interstitial hydrogen near the Si4O5N2/Si(001) heterointerface, depth 0.4 Å in Si (interface 2), bonded to 1 Si in charge state +1 and to 1 Si in charge state -1 by hybrid DFT (HSE06) (remark: one site in one model; this method missed its lab check) => ε(0/-1) − E_VBM, a-Si4O5N2 3.24 eV, energy from the 0/-1 transition level up to the amorphous Si4O5N2 CBM 2.76 eV